Hf2TiTe6 (space group P-31m) | PET-OMat-S (machine-learned potential) (remark: doubtful: it includes the strain energy of another functional's geometry) | energy of mixing from TiTe2 and HfTe2 in the P-3m1 structure 11.06 meV/atom